1. hydroxylated α-cristobalite SiO2(101) (single silanols, 4.9 OH/nm²), C atom (in C2H7HfO2; bonded to 3 H and O; one of 2 alike) of the adsorbed product of the step O-Hf(OMe)3* → O-HfH(OMe)2* + H2C=O (earlier: Hf(OMe)4 monomer binds at O-H and loses OMe as MeOH), at a coverage of 0.61/nm²: PBEsol ΔSCF on r2SCAN+rVV10 geometries (remark: its lab check passed, but had no case like this; the product may have lower forms) BE(C 1s) relative to E_vac of the surface prior to adsorption (single-line experimental calibration) 291.74 eV
2. wurtzite-structure Al0.75Sc0.25N with 12.5% of its cation sites occupied by Lu, relaxed lattice parameters and positions (zero stress), one Al30Sc12Lu6N48 SQS, no configurational averaging: r2SCAN+rVV10 Bader charge of Al (average) 2.49 e, Bader charge of Lu (average) 1.93 e, Bader charge of Sc (average) 1.88 e, Bader charge of N (average) -2.27 e
3. Si(111), with one H on each top Si atom, ordered monolayer of the alkene C10H20 (Si-H* + R-CH=CH2 → Si-CH2CH2R*, R = octyl), 3.91 molecules per nm², 2 per cell: rev-vdW-DF2 (remark: this kind of calculation missed its lab check; such changes were mostly too negative) WF shift vs. uncoated substrate (flat-band vacuum-level step) -0.74 eV
4. pristine Cu2O(111), ordered monolayer of the amine C6H7N (R-NH2 → RNH2*, R = phenyl), 3.23 molecules per square nanometre, with 1 in the computational cell: optB88-vdW on rev-vdW-DF2 geometries (remark: this kind of calculation missed its lab check; such changes were mostly too negative; a non-stoichiometric surface may be more stable; includes a rearrangement of the surface) WF shift vs. uncoated substrate (flat-band vacuum-level step) -1.91 eV
5. an isolated pair of neutral Ni and Cu atoms, lowest electronic state found, spin-unrestricted: scalar-relativistic r2SCAN N_α − N_β at R = 0.6 Å 1, N_α − N_β at R = 0.7 Å 1, N_α − N_β at R = 0.8 Å 5, N_α − N_β at R = 0.9 Å 3, N_α − N_β at R = 1.1 Å 1, N_α − N_β at R = 1.2 Å 1
6. wurtzite AlN with Ca on 12.5% of the cation sites and Ge on 12.5% of the cation sites, stress-free, one quasi-random Al36Ca6Ge6N48 cell: r2SCAN+rVV10 mean BEC of Al perpendicular to c 2.58 e, mean transverse (Born) effective charge Z*_T of Al for displacement and polarization along c 2.69 e, mean BEC of Ge perpendicular to c 3.05 e, mean transverse (Born) effective charge Z*_T of Ge for displacement and polarization along c 3.14 e, mean BEC of Ca perpendicular to c 2.14 e, mean transverse (Born) effective charge Z*_T of Ca for displacement and polarization along c 2.17 e
7. gas-phase ion-pair formation e⁻ + CH2=CMeCOOMe → CH3C(CH2)C(O)OCH2⁺ + H⁻ + e⁻, parent molecule: methyl methacrylate: ωB97M-V//ωB97X-D3(BJ) (remark: not checked against measurements) thermodynamic threshold (T = 0 K) 10.44 eV
8. O-vacancy defect in a-In-Ga-Zn-O of metal composition In:Ga:Zn = 1:3:2 (atomic), realization no. 7 of the 168-atom cell: HSE06 + transition-state theory with r2SCAN prefactors (remark: a learned potential made the glass; not checked against measurements) diffusion activation energy of the defect (charge state +2, 100–400 °C) 1.33 eV, log₁₀(D₀ / cm² s⁻¹) for charge state +2, 100–400 °C -1.3